EAM (force field) run on AgAu8 in I4/mmm, +1% strain along [110], no Poisson relaxation finished: elastic strain energy = 1.148 meV/atom, σ (uniaxial, tension positive) = 2.108 GPa
DFT (r2SCAN) run on Pd4Zr3P4 in I-42m finished: cell volume per atom = 17.3 A^3/atom